{"compound": "polar orthorhombic (Pca21) Hf0.5Zr0.5O2 with Al on 6.25% of the cation sites and F on 3.12% of the anion sites", "system": "stress-free, one quasi-random Hf15Zr15Al2O62F2 cell, uniform polarization reversal with the polar and spacer layers swapping roles", "method": "r²SCAN+rVV10", "remark": "another path to the same state is lower", "transition-state volume per cation [Å3]": 35.18, "calculated band gap (at the transition state) [eV]": 4.97}
{"compound": "cobalt metal", "space_group": "P6₃/mmc, #194", "system": "C bound to a monovacancy, ferromagnetic state, C–Co coordination number 5", "method": "RPBE", "shortest carbon-cobalt distance [Å]": 1.84, "d(C–V_Co) with the vacancy at the nearest ideal Co site [Å]": 1.56}
{"compound": "wurtzite-phase ZnO (101̄0) surface without adsorbates", "system": "etch step CF3I(g) → CF3 (on 1 O) + I (on 2 Zn) (CF3I breaking its C-I bond), cell area 1.34 nm²", "method": "r²SCAN+rVV10", "remark": "charges from the smooth valence density", "Bader effective charge of the reacting Zn atom at the reaction's saddle point [e]": 1.22, "Bader effective charge of the reacting O atom at the reaction's saddle point [e]": -1.09, "Bader effective charge of the reacting C atom at the reaction's saddle point [e]": 2.07, "Bader effective charge of the reacting I atom at the reaction's saddle point [e]": -0.21}
{"compound": "unsupported (101) nanosheet comprising 8 cationic layers of orthorhombic Pca21-ZrO₂", "system": "polar c axis, coverage of 5 H₂O per 37 Å² on each face", "method": "one-shot HSE06 on r²SCAN+rVV10 orbitals and geometries", "remark": "not checked against measurements; it may have no barrier to the lower form; some molecules are loosely bound and turn easily; sensitive to the arrangement of H; only metastable; the k-mesh can miss a band edge", "EA (bulk band edge, positive polar face) [eV]": 0.04}
{"compound": "near-interface O interstitial in the m-ZrO₂(001)/a-SiO₂ stack", "system": "2.4 Å into the monoclinic ZrO2 from interface 1, bonded to 1 O at charge +2, bonded to 1 Si + 1 Zr at charge -2", "method": "DFT-HSE06", "remark": "one site in one model; the defect moves or rebonds away from this site; its depth differs with its charge; this method missed its lab check", "isotropic 17O hyperfine parameter at the most spin-polarized atom in charge state +2 [MHz]": -40.7}
{"compound": "wurtzite GaN", "space_group": "P63mc", "system": "Fe on Ga's site next to P on N's site, charge 0, spin 5/2, about C3v symmetry, nucleus: P with 3 Ga at 2.22 Å and 1 Fe at 2.25 Å, part of the defect, 2.25 Å from the atom with the most spin", "method": "DFT-HSE06", "remark": "the isotropic part lacks core polarization", "³¹P A-tensor principal component of least magnitude [MHz]": 53.3, "³¹P A-tensor principal component of second-largest magnitude [MHz]": 53.3, "largest-magnitude principal value of the ³¹P hyperfine tensor [MHz]": 87.7}
{"compound": "isolated Mo adatom at the A step of stepped Pd(111) (square microfacet)", "method": "transition-state theory on PBEsol", "remark": "the same calculation in r2SCAN+rVV10 missed its lab check on barriers; the adatom is metastable, as it's lower once it enters or rearranges the surface; functionals disagree on its spin", "single-path hop rate of a step-attached adatom along the step foot at 25 °C [s⁻¹]": 0.0053, "single-path hop rate of a step-attached adatom along the step foot at 100 °C [s⁻¹]": 5.2, "single-path hop rate of a step-attached adatom along the step foot at 250 °C [s⁻¹]": 14000, "single-path hop rate of a step-attached adatom along the step foot at 400 °C [s⁻¹]": 1.1e+06}
{"compound": "amorphous In-Ga-Zn oxide (In:Ga:Zn = 1:4:1)", "system": "O atom (neighbours Zn at 1.91 Å (which has 4 O), In at 2.11 Å (5 O), In at 2.19 Å (6 O)), defect-free, quenched sample 4, 1 eV broadening, energy scale calibrated to ZnO's measured peak", "method": "r²SCAN with half a core hole", "remark": "not checked against measurements; a learned potential made the glass", "O K-edge absorption cross section at the 1st of 4 peaks [Mb]": 1.26, "σ_peak (O K-edge, 2nd of 4 peaks) [Mb]": 0.78, "O K-edge XAS peak height (absolute cross section, 3rd of 4 peaks) [Mb]": 0.78, "O K-edge NEXAFS peak height (absolute cross section, 4th of 4 peaks) [Mb]": 0.49}
{"compound": "wurtzite aluminium nitride", "space_group": "P6₃mc, #186", "system": "Ga on the Al site paired with S on the N site, lowest formation energy configuration for each q", "method": "DD-r²SCAN", "remark": "not checked against measurements", "P_min (q = 0), lowest principal value of the elastic dipole tensor Pij (P > 0 for expansion) [eV]": 20.6, "intermediate principal elastic dipole component, charge 0 (sign convention: positive = expansive) [eV]": 21.3, "largest eigenvalue of the defect force-dipole tensor at charge 0 (positive when the defect expands the lattice) [eV]": 24.6}
{"compound": "Al", "space_group": "Fm-3m", "system": "Rh migration by the vacancy mechanism, on Al's site, paired with a vacancy of Al", "method": "PBEsol on r²SCAN geometries", "remark": "not checked against measurements", "3D migration barrier [eV]": 1.43, "highest transition-state energy among the impurity hops, referenced to the ground-state impurity–vacancy complex [eV]": 1.43, "solute–vacancy binding enthalpy at 0 K (positive when the pair is bound) [eV]": -0.01}
{"compound": "zirconium monocarbide", "space_group": "Fm3̄m, #225", "system": "neutral missing Zr atom", "method": "optB86b-vdW on r²SCAN geometries", "remark": "not checked against measurements; a lower resting form isn't counted; the vacancy reconstructs", "E_f (bulk Zr reference) [eV]": 8.40}
{"compound": "oxygen vacancy with H added, close to the interface between SiO₂ and Si(001) (model 3)", "system": "z = 0.3 Å into Si, with z = 0 at interface 1", "method": "DFT-HSE06", "remark": "one site in one model", "total spin magnetisation in charge state -1 [μB]": 0.00, "distance from the H atom to its nearest bonded neighbor, Si, in the -1 charge state [Å]": 1.488, "IAO charge of the H atom, charge state -1 [e]": -0.07}
{"compound": "ZnSe (F-43m) with Cl on 1.56% of the Se sites (3.4×10²⁰ cm⁻³)", "system": "periodic array of neutral dopants, at the undoped r2SCAN lattice, no spin-orbit coupling", "method": "LAK on r²SCAN geometries", "remark": "the same calculation in HSE06 missed its lab check", "Fermi level relative to the valence band maximum [eV]": 3.055, "doping-induced increase in optical bandgap [eV]": 0.807, "electron optical effective mass [m_e]": 0.323, "unscreened plasma frequency [eV]": 1.21}
{"compound": "breaking of the Si-O bond of Si(OH)₃-OH with H₃PO₄ as the aqueous etchant", "system": "with 2 extra explicit water molecules and 1 M etchant, via an associative route other than the lowest route identified", "method": "PBE0-D3(BJ)/SMD//B3LYP-D4", "remark": "this method missed its lab check", "free energy of activation ΔG_act (25 °C, max. rise from reactants or any prior minimum) [kJ/mol]": 50.4}
{"compound": "first intermediate in the aqueous cleavage of the Sc-O bond of Sc(OH)2(H2O)-OSi(OH)3 (a cluster model of a silicate of Sc) by H3PO4", "system": "3 further explicit waters, etchant at 1 mol/L, a path on which the metal first binds the new group; at this point: with the bond whole and a new group other than water on the metal", "method": "ωB97M-V/SMD//B3LYP-D4", "WBI(Sc–O_leaving)": 0.74, "IAO charge on the central Sc atom [e]": 1.37, "IAO atomic charge on the departing O atom [e]": -0.97}
{"compound": "H_i in a-Ga-Zn-O (Ga:Zn = 1:2)", "system": "sample #1, 156 atoms", "method": "DD-PBE0 + transition-state theory with r²SCAN prefactors", "remark": "a learned potential made the glass; the activation energy is too high, to judge by measurements", "log10 D0 (cm²/s), q = +1, 100–400 °C": -1.8}
{"compound": "beta-gallia", "space_group": "C2/m, #12", "system": "Ca on the Ga site paired with Mg on the Ga site, lowest formation energy configuration for each q", "method": "DFT-HSE06", "remark": "the pair may not be bound; the supercell may bias an open shell's anisotropy; not checked against measurements", "min eig(Pij), elastic dipole tensor, q = -1, EF − E_VBM = 0 (positive for expansion) [eV]": 16.9, "second-largest principal value of the elastic dipole tensor Pij at q = -1 with the Fermi level at the valence band edge (positive sign for expansion) [eV]": 18.5, "highest elastic dipole principal value for the defect with charge -1, Fermi level at the top of the valence band (expansion positive) [eV]": 22.6}
{"compound": "second intermediate in the cleavage of the Ge–Si bond of the SiGe cluster model Ge(SiH₃)(OH)₂-SiH₃ by OH⁻ in aqueous solution", "system": "6 further explicit waters, etchant at 1 mol/L, associative path; at this point: with the bond broken and a new group on the center", "method": "B3LYP-D4/C-PCM", "Ge–Si(leaving group) distance [Å]": 4.091}
{"compound": "polar o-Hf₀.₅Zr₀.₅O₂ co-doped on the cation sublattice with Ge (6.25%) and Ce (6.25%)", "system": "zero pressure, single Hf₁₄Zr₁₄Ge₂Ce₂O₆₄ SQS realization, uniform (no nucleation or domain walls) switching through the tetragonal phase", "method": "HSE06 on r²SCAN+rVV10 geometries", "calculated band gap (at the transition state) [eV]": 3.91}
{"compound": "intermediate of the gas-phase ligand exchange Ti(CH3)CpCl2 + Al(CH3)3 → Ti(CH3)2CpCl + Al(CH3)2Cl", "system": "singlet, with both the reactant and the product bonds", "method": "ωB97M-V//ωB97X-D3(BJ)", "remark": "not checked against measurements", "enthalpy relative to the separated reactants at 298 K [kJ/mol]": -20.3}
{"compound": "pre-reactive complex for the protonolysis reaction Ga(C₂H₅)F₂ + HF → GaF₃ + C₂H₆ in the gas phase", "system": "multiplicity = 1", "method": "PBE0-D3(BJ)//ωB97X-D3(BJ)", "remark": "not checked against measurements", "enthalpy relative to the separated reactants at 298 K [kJ/mol]": -45.2}
{"compound": "transition state of the gas-phase ligand exchange MoO2(acac)2 + BH3 → MoH(O)2(acac) + BH2OC(CH3)(CHC(CH3)(O))", "system": "singlet path, step 2 of 2; acac: acetylacetonate", "method": "ωB97X-D3(BJ)", "r(B–O) for the bond made in the reaction [Å]": 1.39, "MBO(B–O) for the bond formed during the reaction": 1.12}
{"compound": "a-GaZnO (Ga:Zn = 1:1)", "system": "O atom (neighbours Ga at 1.89 Å (which has 3 O), Ga at 1.90 Å (4 O), Zn at 1.95 Å (4 O); 3.06 Å from the defect) at an O vacancy with one H 3.2 Å away (charge 0; as H on metal; the missing O was bonded to 2 Ga and 1 Zn; the metals nearest to the vacant site are Ga at 1.6 Å, Zn at 1.7 Å, Zn at 2.6 Å, Ga at 3.1 Å and Ga at 3.2 Å)", "method": "DFT-r2SCAN", "remark": "a learned potential made the glass; this form is never the stable one in HSE06", "s-projected atomic spin population (PAW sphere) [electrons]": 0.004, "p component of the local spin magnetization in the PAW sphere [electrons]": 0.049}
{"compound": "pristine anatase TiO₂(101)", "system": "C atom (bonded to O, and to Ti of the surface) of intact adsorbed CO, coverage 0.86 × 10¹⁴ cm⁻²", "method": "r²SCAN+rVV10", "length of the C–O bond [Å]": 1.12, "adsorbate–substrate bond distance d(C–Ti) [Å]": 2.48, "perpendicular height above the outermost heavy atom of the adsorbate-free substrate [Å]": 1.4}
{"compound": "cubic yttrium(III) oxide", "space_group": "Ia3̄, #206", "system": "Mn on the Y site, charge +1, spin 3/2, on the Y site with 6 O at a mean 2.28 Å, about S6 symmetry, nucleus: Y with 6 O at 2.24 to 2.37 Å, 3.44 Å from the atom with the most spin, mean of 6 alike", "method": "PBEsol on HSE06 geometries", "remark": "hardly checked against measurements for such a metal; the isotropic part lacks core polarization", "isotropic HFCC of ⁸⁹Y [MHz]": -2.67, "A_dip(⁸⁹Y) (A∥ = A_iso + 2A_dip) [MHz]": -0.31}
{"compound": "a Ga dangling bond (backed by two As and one O) near the interface of Al2O3 on cation-terminated In0.5Ga0.5As(001)", "system": "0.5 Å into the In0.5Ga0.5As from interface 2, the lower cation-terminated (001) face of In0.5Ga0.5As against Al2O3, total charge 0, reaction: Ga-F + H2O → Ga-OH + HF", "method": "r²SCAN+rVV10", "remark": "one path at one site in one model; an end point may not be fully relaxed; the path dips below its end; not checked against measurements", "FS energy vs. lone neutral passivated center and H₂O(g) [eV]": -0.22}
{"compound": "zincblende gallium(III) phosphide", "space_group": "F4̄3m, #216", "system": "Au on the Ga site, lowest formation energy configuration for each q", "method": "DFT-r2SCAN", "remark": "the spin is unsure; not checked against measurements", "P_min (q = 0), lowest principal value of the elastic dipole tensor Pij (P > 0 for expansion) [eV]": -1.4, "intermediate principal elastic dipole component, charge 0 (sign convention: positive = expansive) [eV]": -0.6, "largest eigenvalue of the defect force-dipole tensor at charge 0 (positive when the defect expands the lattice) [eV]": 6.2}
{"compound": "the transition state of the gas-phase reaction CoCp(CO)2 + Si(OCH3)(OSiH3)3 → Co(CH3O)(CO)2 + Si(OSiH3)3(cyclo[CHCHCHCHCH])", "system": "triplet path, step 1 of 2; second reactant: a molecular model of a methoxy group; surface modeled: silica", "method": "ωB97X-D3(BJ)", "absolute frequency of the imaginary mode [1/cm]": 126, "internuclear distance R(C–Si) of the additional bond between the two reactant fragments [Å]": 2.78, "Mayer bond order (MBO) of the additional C–Si bond linking the reactants": 0.14, "Hirshfeld partial charge summed over the first reactant's atoms [e]": 0.20, "α minus β electron population on the first reactant's atoms": 1.96}
{"compound": "bcc wolfram", "system": "vacancy-mediated Au diffusion on the W sublattice, path: the lowest for long-range travel", "method": "DFT-r2SCAN", "remark": "the same calculation in PBEsol missed its lab check", "lowest principal component of the activation elastic dipole tensor, transition state minus the orientation average of the ground state (positive if the crystal expands) [eV]": -3.1, "second-largest eigenvalue of the migration dipole tensor P_sad − ⟨Pgs⟩, ground state averaged over its orientations, positive sign for dilation [eV]": 2.9, "ΔP_max, largest principal elastic dipole of the transition state after subtracting the orientation-averaged ground-state dipole (positive for dilatation of the crystal) [eV]": 6.8}
{"compound": "outward hopping of atomic H at the Mo(100) facet", "system": "hydrogen at 1.3 atoms per nm², moving from its lowest energy minimum at depths of 2.15 to 4.3 Å to its lowest at depths up to 2.15 Å", "method": "r²SCAN+rVV10 on rescaled rev-vdW-DF2 geometries", "remark": "the same calculation in rev-vdW-DF2 missed its lab check", "overall ΔE‡ (no ZPE correction) [eV]": 0.40}
{"compound": "OH-terminated α-cristobalite SiO₂(101) bearing 4.9 single Si–OH groups per square nanometer", "system": "C atom (in C5H12CuNO; bonded to 3 H and N; 2.8 Å above the adsorbate-free surface's top heavy atom) of the adsorbed product of the step O-H* + Cu(dmap)2 → O-Cu(dmap)* + Hdmap (dmap = 1-dimethylamino-2-propoxo), coverage 0.61 × 10¹⁴ cm⁻²", "method": "r²SCAN ΔSCF on r²SCAN+rVV10 geometries", "remark": "its lab check passed, but had no case like this; the product may have lower forms", "C 1s core ionization energy (relative to the vacuum level of the surface with no adsorbate, calibrated using one experimental peak) [eV]": 292.28}
{"compound": "NH₂/NH-terminated β-Si₃N₄(0001) with 6.0 NH₂ nm⁻² and 6.0 NH nm⁻²", "system": "C atom (bonded to 3 H and C; one of 8 alike) of intact adsorbed Ti(OiPr)4, coverage 0.67 × 10¹⁴ cm⁻²", "method": "r²SCAN ΔSCF on r²SCAN+rVV10 geometries", "remark": "not checked against measurements", "initial-state part of the C 1s shift (relative to C bonded to 3 H and C in gaseous Ti(OiPr)4) [eV]": -0.46}